Formula	System	Method	Remark	Result
S at the grain boundary of a Σ3 (112)[1-10] symmetric tilt bicrystal of fcc Cu	Cu-site substitution, solute areal density 1.6 nm⁻²	PBEsol + Landauer transport	the same calculation in r2SCAN missed its lab check on pure metals' clean boundaries; may not be converged	solute-induced increase in specific grain boundary resistance 0.246 fΩ m²; AR 0.350 fΩ m²; R̄ 28.3 %; conductance per area from the Landauer formula 0.8085 ×10¹⁵ S/m²
Al on the Sc site at the Σ5 (210)[001] symmetric tilt grain boundary of L1_2 Al3Sc	segregant areal density 2.68 nm^-2	PBEsol + Landauer transport	the same calculation in r2SCAN missed its lab check on pure metals' clean boundaries; may not be converged	solute-induced increase in specific grain boundary resistance 0.52 fΩ m²; AR 2.00 fΩ m²; R̄ 53.6 %; conductance per area from the Landauer formula 0.2684 ×10¹⁵ S/m²
Cl at the Σ11 (113) symmetric tilt boundary about [1-10] in fcc Ir	Ir-site substitution, solute areal density 2.72 nm⁻²	LAK + Landauer transport	the same calculation in r2SCAN missed its lab check on pure metals' clean boundaries; may not be converged	solute-induced increase in specific grain boundary resistance 0.169 fΩ m²; AR 0.467 fΩ m²; R̄ 48.4 %; conductance per area from the Landauer formula 1.036 ×10¹⁵ S/m²
P-decorated Σ9 (114)[1-10] symmetric tilt grain boundary in bcc Mo	Mo-site substitution, solute areal density 2.37 nm⁻²	r²SCAN + Landauer transport	this method missed its lab check on pure metals' clean boundaries; the functionals differ widely on the added resistance; may not be converged	solute-induced increase in specific grain boundary resistance -0.034 fΩ m²; AR 0.857 fΩ m²; R̄ 51.3 %; conductance per area from the Landauer formula 0.5987 ×10¹⁵ S/m²
S at the Σ7 (21-30) symmetric tilt boundary about [0001] in hcp Ru	Ru-site substitution, solute areal density 1.64 nm⁻²	LAK + Landauer transport	the same calculation in r2SCAN missed its lab check on pure metals' clean boundaries; may not be converged	solute-induced increase in specific grain boundary resistance 0.127 fΩ m²; AR 0.706 fΩ m²; R̄ 50.9 %; conductance per area from the Landauer formula 0.7213 ×10¹⁵ S/m²
interstitial H at the Σ9 (221)[1-10] symmetric tilt grain boundary in fluorite CoSi2	segregant areal density 0.79 nm^-2	r²SCAN + Landauer transport	this method missed its lab check on pure metals' clean boundaries; may not be converged	solute-induced increase in specific grain boundary resistance 0.020 fΩ m²; AR 2.00 fΩ m²; R̄ 61.9 %; conductance per area from the Landauer formula 0.3094 ×10¹⁵ S/m²
substitutional S on Ti sites at the (101) twin boundary in C54 TiSi2	2.49 solute atoms per nm², with a the shortest axis and c the longest	PBEsol + Landauer transport	the same calculation in r2SCAN missed its lab check on pure metals' clean boundaries; the solute changed the boundary's structure; may not be converged	solute-induced increase in specific grain boundary resistance 0.452 fΩ m²; AR 1.42 fΩ m²; R̄ 47.8 %; conductance per area from the Landauer formula 0.3360 ×10¹⁵ S/m²
N at the (221)[1-10] Σ9 STGB of fcc Rh	interstitial occupancy, solute areal density of 1.15×10¹⁴ cm⁻²	PBEsol + Landauer transport	the same calculation in r2SCAN missed its lab check on pure metals' clean boundaries; may not be converged	solute-induced increase in specific grain boundary resistance 0.032 fΩ m²; AR 0.439 fΩ m²; R̄ 49.7 %; conductance per area from the Landauer formula 1.131 ×10¹⁵ S/m²
interstitial C at the asymmetric 52.2° grain boundary (3 -4 0)/(2 -11 10) (Σ75) in CsCl-type NiAl	site ranked 56 of 108 from the most stable by a learned potential, 0.81 solute atoms per nm²	r²SCAN + Landauer transport	this method missed its lab check on pure metals' clean boundaries; may not be converged	solute-induced increase in specific grain boundary resistance 0.138 fΩ m²; AR 0.860 fΩ m²; mean reflection coefficient for electrons arriving from the (3 -4 0) grain 46.7 %; mean reflection coefficient for electrons arriving from the (2 -11 10) grain 47.2 %; conductance per area from the Landauer formula 0.5463 ×10¹⁵ S/m²
(110) twin grain boundary in MnP-type NiSi decorated with interstitial O atoms	segregant areal density 1.47 nm^-2	r²SCAN + Landauer transport	this method missed its lab check on pure metals' clean boundaries; may not be converged	solute-induced increase in specific grain boundary resistance 0.53 fΩ m²; AR 1.70 fΩ m²; R̄ 50.8 %; conductance per area from the Landauer formula 0.2983 ×10¹⁵ S/m²
Mg on the Ru site at the Σ3 (112)[1-10] symmetric tilt grain boundary of CsCl-type RuAl	segregant areal density 2.29 nm^-2	PBEsol + Landauer transport	the same calculation in r2SCAN missed its lab check on pure metals' clean boundaries; the solute changed the boundary's structure; may not be converged	solute-induced increase in specific grain boundary resistance 0.523 fΩ m²; AR 1.15 fΩ m²; R̄ 61.0 %; conductance per area from the Landauer formula 0.5328 ×10¹⁵ S/m²
interstitial O at the asymmetric 52.2° grain boundary (3 -4 0)/(2 -11 10) (Σ75) in bcc W	site ranked 2 of 117 from the most stable by a learned potential, 0.66 solute atoms per nm²	LAK + Landauer transport	the same calculation in r2SCAN missed its lab check on pure metals' clean boundaries	solute-induced increase in specific grain boundary resistance -0.046 fΩ m²; AR 1.96 fΩ m²; mean reflection coefficient for electrons arriving from the (3 -4 0) grain 58.2 %; mean reflection coefficient for electrons arriving from the (2 -11 10) grain 58.0 %; conductance per area from the Landauer formula 0.2967 ×10¹⁵ S/m²